Crystal	Case	Functional	Remark	Hole effective mass m_h* harmonically averaged over directions [m_0]
rhombohedral BN	+3% shear strain between [1-100] and [11-20]	AK13	doubtful	1.100